Computed values

When the Cu(acac)2/H₂ thermal ALD process for Cu on Cu(111) (doses: 10 Pa for 2 s then 100 Pa for 10 s, with 5 s purges, acac: acetylacetonate) is calculated with a mean-field microkinetic model on optB88-vdW//rev-vdW-DF2 (worse than guessing on published processes) (remark: this model missed its lab check; the precursor already loosens a ligand as it lands; the model has no sink for the precursor's carbon, so any that stays limits growth; no growth of Cu; that may be false, as this functional puts deposition too far uphill), the net Cu growth per cycle (100 °C) is 0.063 atoms/nm².